* free-standing (001) slab of monoclinic (P21/c) ZrO2 with 6 cation layers, under +1.5% biaxial strain, clean surfaces: r2SCAN+rVV10 (remark: not checked against measurements) mean bond length in cation layer 1 (counted from the surface, mean of both faces) 2.072 Å, mean bond length in cation layer 2 (counted from the surface, mean of both faces) 2.138 Å, mean bond length in cation layer 3 (counted from the surface, mean of both faces) 2.149 Å
* a free-standing (112) film of 8 cation layers cut from tetragonal (P42/nmc) HfO2, indexed on a 3.6 × 3.6 × 5.2 Å cell, 1×2 cell, bare: r2SCAN+rVV10 (remark: not checked against measurements; it may have no barrier to the lower form; only metastable) mean bond length in cation layer 1 (counted from the surface, mean of both faces) 2.068 Å, mean bond length in cation layer 2 (counted from the surface, mean of both faces) 2.097 Å, mean bond length in cation layer 3 (counted from the surface, mean of both faces) 2.144 Å, mean bond length in cation layer 4 (counted from the surface, mean of both faces) 2.128 Å
* a free-standing (101) film of 4 cation layers cut from polar orthorhombic (Pca21) Hf0.5Zr0.5O2, polar axis c, Hf and Zr in alternate planes, bare: r2SCAN+rVV10 (remark: not checked against measurements) mean bond length in cation layer 1 (counted from the polarization's positive face) 2.062 Å, mean bond length in cation layer 2 (counted from the polarization's positive face) 2.128 Å, mean bond length in cation layer 3 (counted from the polarization's positive face) 2.120 Å, mean bond length in cation layer 4 (counted from the polarization's positive face) 2.055 Å